WC run on monoclinic Sn2NiCu3Ag2 in Pm, +3% (100) biaxial strain, out-of-plane dimension fixed finished: calculated Eg = 0.00 eV
PBE run on CrMnCl6 in R3 finished: net spin moment = 0.12 Bohr magnetons per atom